First-principles data

TaTi (space group #129) (ε_biax = -1.5% in the (100) plane) was studied in SevenNet-l3i5 (machine-learned potential), where its strain energy per atom equals 1.698 meV/atom and its average in-plane normal stress (+ tensile, − compressive) equals -0.990 GPa.

C20H10Br8O4 (space group #2) was studied in SevenNet-l3i5+D3(BJ) (machine-learned potential) (remark: doubtful: it relaxed to a cell whose proportions differ from the given one's by over 8%), where its formation enthalpy equals -0.18 eV per atom.

ordered Hf0.75Ti0.25TaSi (space group #38) (ε_biax = +2% in the (001) plane) was studied in r2SCAN, where its D(E) averaged from about 0.4 eV below to about 0.4 eV above EF equals 0.511 states/eV per atom, its strain energy per atom equals 14.85 meV/atom and its average in-plane normal stress (+ tensile, − compressive) equals 6.850 GPa.

AlAsSSe3 (space group P1) (-0.8% uniaxial strain along [010]) was studied in OFR2, where its computed band gap Eg equals 0.82 eV.